{"formula": "monoclinic HfO2", "sg": "P21/c", "case": "Mn on Hf's site, charge +1, spin 2, about C1 symmetry, nucleus: O with 3 Hf at 2.14 to 2.19 Å, 2.87 Å from the atom with the most spin", "xc": "DFT-HSE06", "remark": "the ground state is unsure", "atomic p spin population ρ_p (PAW sphere) [electrons]": 0.627}
{"formula": "alpha-quartz SiO2", "sg": "P3221", "case": "C on O's site next to C on O's site, charge +1, spin 1/2, about C1 symmetry, nucleus: O with 2 Si at 1.59 to 1.62 Å, 3.78 Å from the atom with the most spin", "xc": "DFT-HSE06", "remark": "this charge is never the stable one", "atomic p spin population ρ_p (PAW sphere) [electrons]": 0.008}